Formula & Case & Functional & Remark & +3/+1 CTL referenced to the VBM of amorphous In$_2$O$_3$ [eV] & Trap depth below the conduction band of amorphous In$_2$O$_3$, +3/+1 transition [eV] & +3/+1 CTL referenced to the VBM of amorphous HfO$_2$ [eV] & Trap depth below the conduction band of amorphous HfO$_2$, +3/+1 transition [eV] \\
\hline
substitutional Hf on an In site near the amorphous HfO$_2$/amorphous In$_2$O$_3$ interface & 3.0 Å into the amorphous In2O3 from interface 1, at a site bonded to 6 O & HSE06 hybrid DFT & one site in one model; the glass itself may hold the carrier; includes a wider rearrangement of the stack; involves a charge at which the stack's own anions bond to each other; not converged with the cell's size & 1.07 & 0.97 & 1.32 & 4.24 \\